r2SCAN+rVV10 gives Ba2FeNbO6 in #123 (-2% equibiaxial strain in (110)) (remark: not the ground state) a net magnetization of 0.47 Bohr magnetons per atom.
PBEsol predicts that Ba2F3Cl in #160 (using the Sr2F3Cl cell parameters) has a ⟨d_NN⟩ of 2.554 Å and a mean distance between the Ba site and its first-shell neighbors of 2.535 Å.
PBEsol predicts that TiHfCN in #160 (applied [1-100]–[0001] shear of +1.5%) has a DOS within ~0.2 eV of E_F of 0.295 states/eV per atom, an average Fermi velocity of 6.701 10⁵ m/s, a strain-induced change in total energy of 1.591 meV/atom and a shear stress component of 3.141 GPa.
PET-OMat-S (machine-learned potential) gives SrPtSb in #187 (+0.75% equibiaxial strain in (0001)) (remark: without LO-TO splitting) a highest optical phonon frequency at Γ of 167 cm^-1.
PBEsol+U gives Sr3HfSn2O9 in #123 a calculated band-gap energy of 1.73 eV.
PBEsol gives Cs2PbO3 in #63 (remark: doubtful) a harmonic mean of the directional hole effective masses of 2.584 mₑ.
r²SCAN predicts that MnCoNi2 in Pmmm (-1.6% biaxial strain in the (001) plane) (remark: not the ground state) has a net magnetization of 1.68 Bohr magnetons per atom.
PBEsol predicts that TaMoGeSi3 in #38 has a V/N of 14.2 Å³/atom.